{"compound": "Mo", "space_group": "Im-3m", "system": "K on Mo's site", "method": "PBEsol on r2SCAN geometries", "remark": "not checked against measurements", "dissolution energy of K, referenced to bulk K [eV]": 6.18}